First-principles data

With HSE, we obtain for the (10-10) surface of Sc3Cu4Si2 (space group P-62m) (5.5 Å film) a calculated energy band gap of 0.00 eV.

Calculations on GaAl2Zn3Au3Ti3 (space group #2) with r²SCAN yield an electronic DOS in a window of about ±0.4 eV centered on the Fermi energy of 0.549 states/eV per atom, a VRH shear modulus G of 63.32 GPa, a Young's modulus (Voigt–Reuss–Hill average) of 164.0 GPa, a formation energy referenced to the Pmmm phases of TiAuZnGa and TiAuZnAl of 0.134 meV/atom, a Voigt-Reuss-Hill Poisson ratio ν_VRH of 0.295 and an aggregate compressional wave velocity VP of 4.828 km/s.

With MVS, we obtain for the (1 0 0) surface of magnesium bismuth nitride Mg4Bi2N (space group #139) (10.9 Å film) an electronic DOS in a window of about ±0.2 eV centered on the Fermi energy of 0.348 states/eV per atom.

Calculations on the yttrium manganese silicide YMn2Si (space group #160) with vdW-DF2 yield an electronic DOS in a window of about ±0.2 eV centered on the Fermi energy of 0.793 states/eV per atom and a Fermi velocity averaged over the Fermi surface of 2.474 10⁵ m/s.

Calculations on Ba4Ga2O (space group P21/m) with HSE yield an electronic DOS in a window of about ±0.4 eV centered on the Fermi energy of 0.616 states/eV per atom.

Calculations on intermetallic IrRhIn2(1 1 0) surface (space group #225) (6.8 Å film) with r2SCAN-L yield a work function φ of 4.65 eV.

Calculations on the (11-20) surface of indium aluminum nitride In2AlN3 (space group #164) (9.4 Å film) with HISS yield a calculated energy band gap of 0.68 eV.

With r²SCAN, we obtain for substitutional beryllium on the germanium site in phenacite-type trigermanium tetranitride (1 in 18) a substitution energy E_sub of 1.38 eV.